Computed values

According to transition-state theory on optB88-vdW//r2SCAN+rVV10, tetrakis(tert-butoxo)hafnium adsorbed on TiN(111) covered by a complete O layer continuing the N sublattice, with H on one third of the O atoms (1.62 nm² surface unit cell) (remark: not checked against measurements; a lower, reacted state exists) has an Arrhenius E$_{des}$ for intact molecular desorption at 250 °C of 1.74 eV, a common logarithm of k$_{des}$ in s⁻¹ for the molecularly adsorbed species leaving intact at 150 °C of 5.6, a common logarithm of k$_{des}$ in s⁻¹ for the molecularly adsorbed species leaving intact at 250 °C of 9.5 and a common logarithm of k$_{des}$ in s⁻¹ for the molecularly adsorbed species leaving intact at 350 °C of 12.2.